Computed values

r2SCAN+rVV10 gives the InTaO4(010)–Ir(001) interface (remark: this method failed a lab check: a work of adhesion's change between two substrates) an ideal work of separation of 1.82 J/m2, a work of adhesion (capped at twice the metal surface energy) of 1.82 J/m2 and a Young–Dupré contact angle of 119 deg.
r2SCAN+rVV10 gives an orthorhombic HfSi2(021)/cubic SrMg(110) junction an ideal work of separation of 1.86 J/m2, a shortest interfacial contact distance of 2.61 Å and a contact potential difference V_CPD of 1.97 eV.
r2SCAN+rVV10 gives a trigonal MgBr2(0001)/hexagonal InGaO3(10-10) junction, coincidence cell 3 an ideal work of separation of 0.258 J/m2, a shortest interfacial contact distance of 3.17 Å and an interface dipole Δ of -0.324 eV.
r2SCAN+rVV10 gives a tetragonal Ta2Si(211)/fcc Cu(100) junction, coincidence cell 4 an ideal work of separation of 3.91 J/m2, a shortest interfacial contact distance of 2.27 Å and a contact potential difference V_CPD of -0.227 eV.
r2SCAN+rVV10 gives Pm-3m CsBr(110) on Pm-3m CsAu(110) an ideal work of separation of 0.527 J/m2, a shortest interfacial contact distance of 3.68 Å and an interface dipole Δ of 0.251 eV.
r2SCAN+rVV10 gives P63/mmc K3P(10-10) on R3m BaTiO3(11-20) an ideal work of separation of 0.478 J/m2, a shortest interfacial contact distance of 2.63 Å and an interface dipole Δ of -1.47 eV.
r2SCAN+rVV10 gives a fcc Au(111)/hexagonal Sc2O2S(0001) junction (remark: this method failed a lab check: work of separation) an ideal work of separation of 0.647 J/m2.
r2SCAN+rVV10 gives a trigonal CaCd2Sb2(0001)/tetragonal SnO2(100) junction an ideal work of separation of 0.665 J/m2, a shortest interfacial contact distance of 2.28 Å and an interface dipole Δ of -1.45 eV.
r2SCAN+rVV10 predicts that a trigonal SrMg2Bi2(0001)/hexagonal AlN(11-20) junction, coincidence cell 2 has an ideal work of separation of 1.03 J/m2, a shortest interfacial contact distance of 2.05 Å and an interface dipole Δ of -0.452 eV.
r2SCAN+rVV10 gives a bcc Nb(110)/orthorhombic KO(111) junction, coincidence cell 3 (remark: this method failed a lab check: work of separation) an ideal work of separation of 0.415 J/m2.
r2SCAN+rVV10 predicts that an orthorhombic Sc2Se3(001)/orthorhombic TlI(001) junction has an ideal work of separation of 0.537 J/m2, a shortest interfacial contact distance of 2.95 Å and an interface dipole Δ of 0.604 eV.
r2SCAN+rVV10 gives a cubic Ca(100)/hexagonal CaIn2P2(10-12) junction, coincidence cell 4 (remark: this method failed a lab check: work of separation) an ideal work of separation of 2.05 J/m2.